Simulation summary

Ac1 Cs4 La3 Te8 (#166)
functional: r²SCAN+rVV10
enthalpy of formation: -1.8 eV atom⁻¹

TbMnSi (P4/nmm)
functional: r2SCAN
enthalpy of formation: -0.7 eV atom⁻¹